Crystal & Space group & Method & Formation energy [eV per atom] \\
\hline
Na2ZnTe2 & C2/m, #12 & r2SCAN+rVV10 & -0.77 \\